| Crystal | Symmetry | System | observed | Theory | Remark | Result |
|---|---|---|---|---|---|---|
| ordered Mg₀.₂₅Hg₀.₂₅Zn₀.₅Te | P-4m2 | -1.5% uniaxial strain along [100] | - | HSE | - | calculated minimum vertical band gap 1.412 eV |
| cubic rubidium magnesium trifluoride | - | - | - | r²SCAN | - | calculated density 4.167 g/cm3; avg. NN distance rNN 2.193 Å; lattice constant a 4.051 Å; mean bond length between the Mg site and its 6 nearest neighbours 2.025 Å |
| PbSnPAs | R3m | - | - | PBE+D3(BJ) | - | hole effective mass (harmonic mean over directions) 0.412 m₀ |
| Fe₂AuGa | P4/mmm | - | - | GGA-PBEsol | - | D(E) averaged from about 0.2 eV below to about 0.2 eV above EF 0.743 states/eV per atom; average band velocity magnitude at EF 2.847 10⁵ m/s; spin polarization near the Fermi level -51.69 %; highest spin moment of any atom 2.386 μ_B |
| Al₃PAs₂ | C222 | - | - | GGA-PBE | - | electron band mass 0.31 m₀ |
| ordered In₀.₅Ga₀.₅AlO₃ | R3 | - | - | GGA-PBE | without LO-TO splitting | highest-frequency Γ mode without LO–TO splitting 659 1/cm |
| ordered In₀.₅Ga₀.₅Se | R3m | - | - | PET-MAD-S 1.6+D3(BJ) (machine-learned potential) | - | atomic volume 26.7 A^3/atom |
| ordered Hf₀.₅Zr₀.₂₅Ti₀.₂₅O₂ | C222 | - | - | PET-MAD-S 1.6+D3(BJ) (machine-learned potential) | - | softest optical mode frequency at q = 0 (negative if unstable) 88.64 1/cm |
| TaWC2 | R-3m | - | - | GGA-PBEsol | - | calculated band gap 0.00 eV |
| Ta₂O₅ (tantalum(V) oxide) | Pmmn | +2.25% biaxial strain in the (001) plane | - | PET-OMat-S (machine-learned potential) | - | strain energy 22.84 meV/atom; average in-plane stress (tensile positive) 10.96 GPa |
| CaPbHf2O6 | P4mm | - | - | SevenNet-l3i5 (machine-learned potential) | - | E_f -2.93 eV per atom |
| cristobalite-like boron orthophosphate | - | -3% biaxial strain in the (001) plane | - | PBE+D3(BJ) | - | strain energy 5.204 meV/atom; average in-plane stress (tensile positive) -2.620 GPa |
| Ba3WS6 | Fm-3m | - | - | GGA-PBE | doubtful: the gap is so narrow that the bands may be crossed or inverted | calculated band gap 0.10 eV |
| NbSSe | - | freestanding sheet, -0.75% uniaxial strain in its plane, at right angles to a shortest lattice vector | - | GGA-PBE | doubtful | work function Φ 5.61 eV |
| rock-salt yttrium monoarsenide | - | - | density 5.59 g/cm³ (298 K), a = 5.786 Å (NaCl type) | GGA-PBE | - | calculated density 5.500 g/cm3; avg. NN distance rNN 2.913 Å; lattice constant a 5.827 Å; mean bond length between the As site and its 6 nearest neighbours 2.913 Å |
| Rb2K3Cl5 | C2/m | +2% biaxial strain in the (001) plane, other dimensions held | - | SevenNet-0+D3(BJ) (machine-learned potential) | - | strain energy 3.286 meV/atom; average in-plane stress (tensile positive) 0.876 GPa |